First-principles data

Task: estimate the r2SCAN+rVV10 result for amorphous Si24As30Te26Se20 (at.%) (remark: a learned potential made the glass; this method failed its lab check; its conductivities tend to be low).
Answer: κAF(600 K) 0.132 W/(m·K)

Task: estimate the r2SCAN+rVV10 result for amorphous (TiO2)0.59(PbO)0.41 (remark: a learned potential made the glass; this method failed its lab check; its conductivities tend to be low).
Answer: κAF(100 K) 0.323 W/(m·K), κAF(150 K) 0.453 W/(m·K), κAF(200 K) 0.548 W/(m·K), κAF(250 K) 0.616 W/(m·K), κAF(400 K) 0.726 W/(m·K) and κAF(500 K) 0.760 W/(m·K)

Q: What does r2SCAN+rVV10 give for amorphous Hf73Al27 oxynitride with 40% N (remark: a learned potential made the glass; this method failed its lab check; its conductivities tend to be low)?
A: The κAF(100 K) is 0.365 W/(m·K), the κAF(150 K) is 0.506 W/(m·K), the κAF(200 K) is 0.621 W/(m·K), the κAF(250 K) is 0.708 W/(m·K), the κAF(400 K) is 0.858 W/(m·K) and the κAF(500 K) is 0.907 W/(m·K).

Q: What does r2SCAN meta-GGA give for amorphous (SiO2)0.862(Ta2O5)0.064(TiO2)0.074 (remark: a learned potential made the glass)?
A: The energy of formation (E_form) is -2.942 eV per atom.

Q: What does r2SCAN+rVV10 give for amorphous Si83Sr17 oxynitride with 67% N (remark: a learned potential made the glass; this method failed its lab check; its conductivities tend to be low)?
A: The diffuson thermal conductivity (Allen-Feldman) at room temperature is 0.906 W/(m·K) and the thermal diffusivity a (T = 300 K) is 0.474 mm²/s.

Task: estimate the r2SCAN+rVV10 result for amorphous La66Zr34 oxide (remark: a learned potential made the glass).
Answer: average Z*(La) 4.15 e, average Z*(O) -2.63 e and average Z*(Zr) 4.88 e

Task: estimate the HSE06 hybrid DFT result for Ge on the Si site in amorphous N57.14Si42.86 (remark: this method missed its lab check in oxides; a learned potential made the glass; only 3 of 6 sites gave a value).
Answer: σ[ε_vert(+1→0) − E_VBM] over sites 0.03 eV

Task: estimate the HSE06 hybrid DFT result for interstitial N in amorphous Si40N40O20 (averaged over sites) (remark: this method failed its lab check in oxides; a learned potential made the glass).
Answer: (+1/−1) level relative to the valence band maximum 1.33 eV and (+1/−1) level's depth below the conduction band minimum 3.35 eV

Q: What does r2SCAN+rVV10 give for amorphous Ge30As7S35Te28 (remark: a learned potential made the glass; this method failed its lab check; its conductivities tend to be low)?
A: The κAF(100 K) is 0.132 W/(m·K), the κAF(150 K) is 0.141 W/(m·K), the κAF(200 K) is 0.146 W/(m·K), the κAF(250 K) is 0.148 W/(m·K), the κAF(400 K) is 0.152 W/(m·K) and the κAF(500 K) is 0.152 W/(m·K).

Q: What does HSE06 hybrid DFT give for amorphous Si0.86La0.14O1.2N0.49 (remark: a learned potential made the glass)?
A: The calculated band gap including tail states is 4.632 eV.

Task: estimate the r2SCAN meta-GGA result for amorphous Si65B26Al9 oxide (remark: a learned potential made the glass).
Answer: static relative permittivity 3.804

Q: What does r2SCAN+rVV10 give for amorphous (ZrO2)0.62(BaO)0.38 (remark: a learned potential made the glass)?
A: The harmonic specific heat at 100 K is 0.184 J/(g K), the harmonic specific heat at 150 K is 0.262 J/(g K), the harmonic specific heat at 200 K is 0.320 J/(g K), the harmonic specific heat at 250 K is 0.361 J/(g K), the harmonic specific heat at room temperature is 0.389 J/(g K) and the harmonic specific heat at 400 K is 0.425 J/(g K).

Task: estimate the r2SCAN+rVV10 result for amorphous (SnO2)0.76(ZnO)0.13(GeO2)0.11 (remark: a learned potential made the glass; this method failed its lab check; its conductivities tend to be low).
Answer: diffuson thermal conductivity (Allen-Feldman) at room temperature 0.796 W/(m·K) and thermal diffusivity a (T = 300 K) 0.321 mm²/s

Task: estimate the r2SCAN meta-GGA result for Mo42Cu36Al22 glass (at.%) (remark: a learned potential made the glass; the alloy has partly unmixed).
Answer: harmonic specific heat at 100 K 0.206 J/(g K), harmonic specific heat at 150 K 0.271 J/(g K), harmonic specific heat at 200 K 0.304 J/(g K), harmonic specific heat at 250 K 0.322 J/(g K), harmonic specific heat at room temperature 0.333 J/(g K) and harmonic specific heat at 400 K 0.345 J/(g K)

Task: estimate the r2SCAN+rVV10 result for amorphous Al2O3–B2O3 (60 mol% Al2O3, 40 mol% B2O3) (remark: a learned potential made the glass).
Answer: harmonic specific heat at 100 K 0.255 J/(g K), harmonic specific heat at 150 K 0.427 J/(g K), harmonic specific heat at 200 K 0.581 J/(g K), harmonic specific heat at 250 K 0.711 J/(g K), harmonic specific heat at room temperature 0.820 J/(g K) and harmonic specific heat at 400 K 0.981 J/(g K)

Task: estimate the r2SCAN+rVV10 result for amorphous (Al2O3)0.6(TeO2)0.4 (remark: a learned potential made the glass).
Answer: harmonic specific heat at 500 K 0.714 J/(g K) and harmonic specific heat at 600 K 0.747 J/(g K)